First-principles data

compound  symmetry  case  functional  workfunction [eV]
hexagonal CaMgIn (10-10)  P-62m  13.8 Å thin film  r²SCAN  3.16
tetragonal Ru2AuAl3 (110)  P4/mmm  8.7 Å thin film  r²SCAN  4.81
tetragonal BaScZn2 (110)  P4/mmm  10.0 Å thin film  EV93  2.35
tetragonal MgTiCuIn (110)  P4mm  8.5 Å thin film  r2SCAN+rVV10  4.16